Calculations on Mg at the Y position in hexagonal yttrium scandate (P6_3cm, no. 185) (site 4b at 1/3 2/3 0.04) with r²SCAN with HSE06 band edges (remark: further charges may be stable) yield a spectral width of the emission at T = 300 K (e⁻ capture, initial q = 0) of 0.72 eV. Calculations on Mg at the Y position in rhombohedral RbYS2 (R-3m, no. 166) with r²SCAN+rVV10 with HSE06 band edges yield a spectral width of the emission at T = 300 K (e⁻ capture, initial q = 0) of 0.51 eV. With r²SCAN with HSE06 band edges, we obtain for a Ca-site vacancy in tetragonal Ca2ZnN2 (I4/mmm, no. 139) (remark: further charges may be stable) a spectral width of the emission at T = 300 K (e⁻ capture, initial q = +2) of 0.36 eV. With r²SCAN with HSE06 band edges, we obtain for S vacancy in Ag2BeSnS4 (I-4) a spectral width of the emission at T = 300 K (e⁻ capture, initial q = +2) of 0.40 eV. Calculations on Mo at the As position in rhombohedral barium arsenate (R-3m, no. 166) with r²SCAN with HSE06 band edges yield an emission linewidth at 300 K for hole capture by the 0 charge state of 0.82 eV. Calculations on Li on Ca's site in Ca3SbBO3 (P63/mmc) (site 4f at 1/3 2/3 0.61) with r²SCAN with HSE06 band edges (remark: further charges may be stable) yield a spectral width of the emission at T = 300 K (e⁻ capture, initial q = 0) of 0.42 eV. Calculations on O vacancy in Ca3WO6 (P21/c) (site 4e at 0.17 0.18 0.45) with r²SCAN with HSE06 band edges (remark: further charges may be stable) yield an emission linewidth at 300 K for hole capture by the +1 charge state of 0.77 eV. Calculations on vanadium at the Zn position in rhombohedral YZnPO (R-3m, no. 166) with r²SCAN with HSE06 band edges yield a spectral width of the emission at T = 300 K (e⁻ capture, initial q = +1) of 0.31 eV.